compound, case, functional, remark, shortest bond from adsorbate N to surface Ir [Å], N-O bond length within the adsorbate [Å]
NO coadsorbed with EtCp on Ir(111) (EtCp preadsorbed at 1.9 nm⁻²), A = 1.61 nm², rev-vdW-DF2, the layer rearranges into a lower form than its reference, 2.06, 1.24